Calculated properties

C₅Mo₂TaW₂ (P3m1), Nb substitutional on W (site 1 of 2), 1 out of 8
functional: optB86b-vdW
DOS near E_F (about ±0.4 eV): 0.330 states/eV per atom